First-principles data

| Formula | System | Method | Remark | Result |
|---|---|---|---|---|
| amorphous SiO2 surface with an OH density of 4.1 nm⁻² | reaction O-H* + MoO2Cl2 → O-MoO2Cl* + HCl at a full inhibitor layer of pivalic acid (bound by tBuCOOH + OH* → C5H9O2* + H2O; 2.8 per nm²), supercell area 1.45 nm², p_gas = 10 Pa | transition-state theory on HSE06-D3(BJ)//r2SCAN+rVV10 | not checked against measurements; one patch of a glass that a learned potential made; the slab has a lower form; with estimated vibrations | log10 of the net turnover frequency in s⁻¹ at 250 °C, neglecting competing reactions -0.6; log10 of the net turnover frequency in s⁻¹ at 400 °C, neglecting competing reactions -0.6; log10 of the net turnover frequency in s⁻¹ at 550 °C, neglecting competing reactions -0.6 |
| amorphous Si3N4 with 4.3 NH2 and 4.3 NH per nm² | reaction [C4H10N]H* + Ru(EtCp)2 → [C4H10N]Ru(EtCp)* + EtCpH (Ru(EtCp)2 = bis(ethylcyclopentadienyl)ruthenium) at a full inhibitor layer of butylamine (bound by BuNH2 → C4H11N*; 1.7 per nm²), less one molecule per cell,, 1.16 nm² cell, gas at 10 Pa | transition-state theory on ωB97M-V//r2SCAN+rVV10 | not checked against measurements; from a constrained structure, not a true saddle; its edge-sharing tetrahedra may be unusually reactive; one patch of a glass that a learned potential made; the final products' energy is unknown; the slab has a lower form; with estimated vibrations | log10 of the net turnover frequency in s⁻¹ at 150 °C, neglecting competing reactions -48.7; log10 of the net turnover frequency in s⁻¹ at 250 °C, neglecting competing reactions -39.7; log10 of the net turnover frequency in s⁻¹ at 350 °C, neglecting competing reactions -33.5 |
| pristine TiN(100) | reaction EtOH → C2H5O* + H* (by C-H scission, on the surface's metal atoms; EtOH = ethanol), supercell area 1.16 nm², p_gas = 10 Pa | transition-state theory on rev-vdW-DF2//r2SCAN+rVV10 | this method missed its lab check on sticking probabilities; assumes that the H is carried off; with estimated vibrations | log10 of the net turnover frequency in s⁻¹ at 150 °C, neglecting competing reactions -11.0; log10 of the net turnover frequency in s⁻¹ at 250 °C, neglecting competing reactions -8.8; log10 of the net turnover frequency in s⁻¹ at 350 °C, neglecting competing reactions -7.4; log10 of the net turnover frequency in s⁻¹ at 450 °C, neglecting competing reactions -6.3 |
| amorphous Al2O3 surface with an OH density of 7.2 nm⁻² | reaction OctPO3H2 → C8H18O3P* + H* (by O-H scission; OctPO3H2 = octylphosphonic acid), supercell area 2.22 nm², p_gas = 10 Pa | transition-state theory on rev-vdW-DF2//r2SCAN+rVV10 | this method missed its lab check on sticking probabilities; includes a surface proton's move; one patch of a glass that a learned potential made; other bonds change too; the product can fall back, so it assumes a further step that takes 1 s; the slab has a lower form | log10 of the net turnover frequency in s⁻¹ at 150 °C, neglecting competing reactions -2.0; log10 of the net turnover frequency in s⁻¹ at 250 °C, neglecting competing reactions -1.5; log10 of the net turnover frequency in s⁻¹ at 350 °C, neglecting competing reactions -1.1; log10 of the net turnover frequency in s⁻¹ at 450 °C, neglecting competing reactions -1.3 |
| clean (110) facet of W | reaction Mo(NMe2)4 → Mo(NMe2)3* + NMe2* (Mo(NMe2)4 = tetrakis(dimethylamido)molybdenum) at a full inhibitor layer of (dimethylamino)trimethylsilane (bound by SiMe3(NMe2) → SiC5H14N* + ½ H2; 2.0 per nm²), supercell area 1.48 nm², p_gas = 10 Pa | transition-state theory on optB88-vdW//r2SCAN+rVV10 | not checked against measurements; a product has no bond to the surface, and might desorb; the inhibitors move aside, over an unknown barrier; the product can fall back, so it assumes a further step that takes 1 s; with estimated vibrations | log10 of the net turnover frequency in s⁻¹ at 150 °C, neglecting competing reactions -25.9; log10 of the net turnover frequency in s⁻¹ at 250 °C, neglecting competing reactions -22.5; log10 of the net turnover frequency in s⁻¹ at 350 °C, neglecting competing reactions -21.5 |
| clean (0001) facet of Ru | reaction SiMe2Cl2 → C2H5Cl2Si* + H* (by C-H scission; SiMe2Cl2 = dichlorodimethylsilane), supercell area 1.01 nm², p_gas = 10 Pa | transition-state theory on rev-vdW-DF2//r2SCAN+rVV10 | this method missed its lab check on sticking probabilities; assumes that the H is carried off | log10 of the net turnover frequency in s⁻¹ at 150 °C, neglecting competing reactions 2.5; log10 of the net turnover frequency in s⁻¹ at 250 °C, neglecting competing reactions 2.0; log10 of the net turnover frequency in s⁻¹ at 350 °C, neglecting competing reactions 1.6; log10 of the net turnover frequency in s⁻¹ at 450 °C, neglecting competing reactions 1.4 |
| amorphous HfO2 surface with an OH density of 6.7 nm⁻² | reaction [C4H4N]* + HfCp(NMe2)3 → NMe2* + [C4H4N]Hf(C5H5)(NMe2)2 (HfCp(NMe2)3 = (cyclopentadienyl)tris(dimethylamido)hafnium) at a full inhibitor layer of pyrrole (bound by pyrrole + OH* → C4H4N* + H2O; 3.3 per nm²), supercell area 1.19 nm², p_gas = 10 Pa | transition-state theory on optB88-vdW//r2SCAN+rVV10 | not checked against measurements; an unconfirmed saddle; one patch of a glass that a learned potential made; with estimated vibrations | log10 of the net turnover frequency in s⁻¹ at 150 °C, neglecting competing reactions -8.2; log10 of the net turnover frequency in s⁻¹ at 250 °C, neglecting competing reactions -7.7; log10 of the net turnover frequency in s⁻¹ at 350 °C, neglecting competing reactions -7.4 |